Simulation summary

Task: estimate the r²SCAN shifted to the HSE06 gap result for Cs$_2$CaRuH$_6$ (P$\bar{3}$m1).
Answer: calculated excess of the optical onset over the energy gap 0.65 eV, E$_{onset}$ (direct absorption, α = 10/μm) 4.49 eV, optical absorption coefficient for vertical transitions at a wavelength of 589 nm 0.00 per μm and ideal solar cell efficiency for a 0.5 μm thick absorber with direct absorption only 3.3 %

Task: estimate the r²SCAN+rVV10 shifted to the HSE06 gap result for CaLaAgTe$_3$ (P2$_1$/m).
Answer: calculated excess of the optical onset over the energy gap 0.87 eV, E$_{onset}$ (direct absorption, α = 10/μm) 2.55 eV, optical absorption coefficient for vertical transitions at a wavelength of 589 nm 1.2 per μm and ideal solar cell efficiency for a 0.5 μm thick absorber with direct absorption only 14.2 %

Q: What does r²SCAN shifted to the HSE06 gap give for Ca$_3$Ge$_2$As$_4$ (P2$_1$/c)?
A: The calculated excess of the optical onset over the energy gap is 0.48 eV, the E$_{onset}$ (direct absorption, α = 10/μm) is 2.10 eV, the optical absorption coefficient for vertical transitions at a wavelength of 589 nm is 10 per μm and the ideal solar cell efficiency for a 0.5 μm thick absorber with direct absorption only is 20.1 %.

Task: estimate the r²SCAN+U+rVV10 shifted to the HSE06 gap result for FePdBr$_4$ (I$\bar{4}$).
Answer: calculated excess of the optical onset over the energy gap 0.12 eV, E$_{onset}$ (direct absorption, α = 10/μm) 2.55 eV, optical absorption coefficient for vertical transitions at a wavelength of 589 nm 0.00 per μm and ideal solar cell efficiency for a 0.5 μm thick absorber with direct absorption only 13.0 %

Task: estimate the r²SCAN+rVV10 shifted to the HSE06 gap result for RhBr$_3$ (P$\bar{3}$1c).
Answer: calculated excess of the optical onset over the energy gap 0.11 eV, E$_{onset}$ (direct absorption, α = 10/μm) 2.79 eV, optical absorption coefficient for vertical transitions at a wavelength of 589 nm 0.00 per μm and ideal solar cell efficiency for a 0.5 μm thick absorber with direct absorption only 8.8 %

Q: What does r²SCAN+rVV10 shifted to the HSE06 gap give for SrCa$_2$As$_2$ (P$\bar{3}$m1)?
A: The calculated excess of the optical onset over the energy gap is 0.27 eV, the E$_{onset}$ (direct absorption, α = 10/μm) is 2.67 eV, the optical absorption coefficient for vertical transitions at a wavelength of 589 nm is 0.00 per μm and the ideal solar cell efficiency for a 0.5 μm thick absorber with direct absorption only is 11.9 %.

Task: estimate the r²SCAN+rVV10 shifted to the HSE06 gap result for Rb$_4$AgAuAs$_2$ (C2/m).
Answer: calculated excess of the optical onset over the energy gap 0.49 eV, E$_{onset}$ (direct absorption, α = 10/μm) 2.41 eV, optical absorption coefficient for vertical transitions at a wavelength of 589 nm 0.48 per μm and ideal solar cell efficiency for a 0.5 μm thick absorber with direct absorption only 18.8 %

Task: estimate the r²SCAN shifted to the HSE06 gap with spin–orbit coupling result for LiBiGe$_3$Te$_5$ (R3m).
Answer: calculated excess of the optical onset over the energy gap 0.24 eV, E$_{onset}$ (direct absorption, α = 10/μm) 1.12 eV, optical absorption coefficient for vertical transitions at a wavelength of 589 nm 94 per μm and ideal solar cell efficiency for a 0.5 μm thick absorber with direct absorption only 8.8 %

Q: What does r²SCAN+U+rVV10 shifted to the HSE06 gap give for TiVI$_6$ (P$\bar{3}$1m)?
A: The calculated excess of the optical onset over the energy gap is 0.08 eV, the E$_{onset}$ (direct absorption, α = 10/μm) is 1.42 eV, the optical absorption coefficient for vertical transitions at a wavelength of 589 nm is 11 per μm and the ideal solar cell efficiency for a 0.5 μm thick absorber with direct absorption only is 30.7 %.

Q: What does r²SCAN shifted to the HSE06 gap give for Ho$_3$CuSiSe$_7$ (P6$_3$) (remark: 4f levels left out)?
A: The calculated excess of the optical onset over the energy gap is 0.37 eV, the E$_{onset}$ (direct absorption, α = 10/μm) is 3.33 eV, the optical absorption coefficient for vertical transitions at a wavelength of 589 nm is 0.00 per μm and the ideal solar cell efficiency for a 0.5 μm thick absorber with direct absorption only is 5.7 %.

Task: estimate the r²SCAN+rVV10 shifted to the HSE06 gap result for 4H-SnS2 (P63mc).
Answer: calculated excess of the optical onset over the energy gap 0.58 eV, E$_{onset}$ (direct absorption, α = 10/μm) 3.10 eV, optical absorption coefficient for vertical transitions at a wavelength of 589 nm 0.00 per μm and ideal solar cell efficiency for a 0.5 μm thick absorber with direct absorption only 7.5 %

Q: What does r²SCAN+rVV10 shifted to the HSE06 gap give for CdZnTeSe (I2$_1$2$_1$2$_1$)?
A: The calculated excess of the optical onset over the energy gap is 0.06 eV, the E$_{onset}$ (direct absorption, α = 10/μm) is 3.17 eV, the optical absorption coefficient for vertical transitions at a wavelength of 589 nm is 4.1 per μm and the ideal solar cell efficiency for a 0.5 μm thick absorber with direct absorption only is 27.5 %.